Simulation summary

Crystal & System & Functional & Remark & Result \\
\hline
amorphous HfO2 with 6.7 OH per nm², carrying the product of O-H* + RuCpEt(CO)2 → O-RuEt(CO)2* + CpH & reaction RuEt(CO)2* + H2 → RuH(CO)2* + C2H6, slab cell with a surface area of 1.19 nm² & ωB97M-V//r²SCAN+rVV10 & not checked against measurements; one patch of a glass that a learned potential made; the precursor's own reaction is doubtful & saddle-point energy relative to the isolated reactants 0.35 eV; largest barrier from any local minimum along the path 0.37 eV; E(adsorbed products) − E(separated reactants) -0.85 eV; ΔE$_{rxn}$ (separated reactants → separated products) -0.83 eV \\
bare TiN(100) slab & reaction [C8H17S]* + MoO2Cl2 → Cl* + [C8H17S]MoO2Cl* at a full inhibitor layer of 1-octanethiol (bound by OctSH → C8H17S* + ½ H2; 5.6 per nm²), less one molecule per cell,, cell footprint 1.78 nm², gas pressure set to 10 Pa & transition-state theory on rev-vdW-DF2//r²SCAN+rVV10 & not checked against measurements; from a constrained structure, not a true saddle; in the adsorbed product the ligand only bridges to the surface; other bonds change too; the reference layer relaxed to a lower form; the top may be a constrained point on the way into the layer; the top of the way in, as none of the reaction's own was located; with estimated vibrations & log10(r$_{net}$ / s⁻¹) per site at 250 °C, competing reactions neglected -3.4; log10(r$_{net}$ / s⁻¹) per site at 400 °C, competing reactions neglected -2.7; log10(r$_{net}$ / s⁻¹) per site at 550 °C, competing reactions neglected -2.7 \\
bare W(110) & reaction [C4H9S]* + MoO2(acac)2 → acac* + [C4H9S]MoO2(acac) (MoO2(acac)2 = bis(acetylacetonato)dioxomolybdenum) at a full inhibitor layer of butanethiol (bound by BuSH → C4H9S* + ½ H2; 6.1 per nm²), 1.48 nm² cell, gas at 10 Pa & transition-state theory on optB88-vdW//r²SCAN+rVV10 & not checked against measurements; from a constrained structure, not a true saddle; its electronic state is in doubt; the final products' energy is unknown; with estimated vibrations & log10(r$_{net}$ / s⁻¹) per site at 150 °C, competing reactions neglected -96.3; log10(r$_{net}$ / s⁻¹) per site at 250 °C, competing reactions neglected -79.1; log10(r$_{net}$ / s⁻¹) per site at 350 °C, competing reactions neglected -67.3 \\
Ru(0001)-(1×1)-H with H in fcc sites & bis(cyclopentadienyl)ruthenium adsorbed, slab cell with a surface area of 1.01 nm² & transition-state theory on optB88-vdW//r²SCAN+rVV10 & not checked against measurements; another reaction may be faster & Arrhenius E$_a$ for molecular desorption at 250 °C 0.56 eV; common logarithm of k$_{des}$ in s⁻¹ for the molecularly adsorbed species leaving intact at 150 °C 9.3; common logarithm of k$_{des}$ in s⁻¹ for the molecularly adsorbed species leaving intact at 250 °C 10.6; common logarithm of k$_{des}$ in s⁻¹ for the molecularly adsorbed species leaving intact at 350 °C 11.4; common logarithm of k$_{des}$ in s⁻¹ for the molecularly adsorbed species leaving intact at 450 °C 12.0 \\
amorphous SiO$_2$ with 4.1 OH per 100 Å² of surface & reaction O-[C10H23Si]* + Ru(EtCp)2 → O-Ru(EtCp)* + [C10H23Si]EtCp (Ru(EtCp)2 = bis(ethylcyclopentadienyl)ruthenium) at a full inhibitor layer of (dimethylamino)dimethyl(octyl)silane (bound by SiMe2(nOct)(NMe2) + H* → SiC10H23* + C2H7N; 2.8 per nm²), less one molecule per cell,, slab cell with a surface area of 1.45 nm² & optB88-vdW//r²SCAN+rVV10 & not checked against measurements; from a constrained structure, not a true saddle; one patch of a glass that a learned potential made; the reference layer relaxed to a lower form; the slab has a lower form & saddle-point energy relative to the isolated reactants 4.28 eV; barrier height measured from the adsorbed state 5.48 eV \\
amorphous InGaZnO$_4$ with 6.9 OH per 100 Å² of surface & reaction O-H* + Ru(tmm)(CO)3 → O-Ru(CO)3(tmm·H)* (Ru(tmm)(CO)3 = tricarbonyl(trimethylenemethane)ruthenium) at a full inhibitor layer of aniline (bound by aniline + OH* → C6H6N* + H2O; 4.3 per nm²), less one molecule per cell,, slab cell with a surface area of 1.16 nm² & r²SCAN+rVV10 & one patch of a glass that a learned potential made; the slab has a lower form & Bader charge of the reacting O atom at the transition state -1.16 e; Bader charge of the reacting H atom at the transition state 0.41 e; Bader charge of the reacting Ru atom at the transition state 1.05 e; Bader charge of the reacting C atom at the transition state -0.17 e \\
Mo(110), with half a layer of O in threefold hollows (2×1) & reaction Ru(tmm)(CO)3 → RuC6H6O2* + CO* (Ru(tmm)(CO)3 = tricarbonyl(trimethylenemethane)ruthenium) at a full inhibitor layer of aniline (bound by aniline → C6H6N* + ½ H2; 3.9 per nm²), 1.82 nm² cell, gas at 10 Pa & transition-state theory on optB88-vdW//r²SCAN+rVV10 & not checked against measurements; a higher saddle may lie on the way; from a constrained structure, not a true saddle; the inhibitors move aside, over an unknown barrier; with estimated vibrations & activation energy for reaction out of the adsorbed state from the Arrhenius equation at 250 °C 3.25 eV; common logarithm of the forward reaction rate coefficient (per second, from the adsorbed state) at 250 °C -18.8; log k$_b$ (base 10, backward reaction, s⁻¹) at 250 °C 3.3; log10(r$_{fwd}$ / s⁻¹) per site at 250 °C, reverse reaction neglected -27.8 \\
a-Al$_2$O$_3$ with 7.2 F/nm² & (1-ethyl-1,4-cyclohexadiene)(ethylbenzene)ruthenium adsorbed, slab cell with a surface area of 1.11 nm² & transition-state theory on r²SCAN+rVV10 & not checked against measurements; one patch of a glass that a learned potential made; the slab has a lower form & Arrhenius E$_a$ for molecular desorption at 250 °C 1.34 eV; log10 of the frequency factor for molecular desorption in s⁻¹ at 250 °C 18.9; common logarithm of k$_{des}$ in s⁻¹ for the molecularly adsorbed species leaving intact at 150 °C 3.0; common logarithm of k$_{des}$ in s⁻¹ for the molecularly adsorbed species leaving intact at 250 °C 6.0; common logarithm of k$_{des}$ in s⁻¹ for the molecularly adsorbed species leaving intact at 350 °C 8.1; common logarithm of k$_{des}$ in s⁻¹ for the molecularly adsorbed species leaving intact at 450 °C 9.6 \\